{"compound": "amorphous phase of InGaZnO4 (270 K/ps quench)", "system": "Zn atom (bonded to 4 O; 3.84 Å from the defect) at an O vacancy (charge 0; the missing O was bonded to 2 In, 1 Ga and 1 Zn; nearest metals Ga at 1.6 Å, In at 1.9 Å, Zn at 2.0 Å, In at 2.3 Å and In at 3.6 Å)", "method": "r2SCAN", "remark": "such values missed their lab check; a learned potential made the glass", "⁶⁷Zn quadrupolar coupling constant C_Q [MHz]": 24.3, "asymmetry parameter of the nuclear quadrupole interaction": 0.46}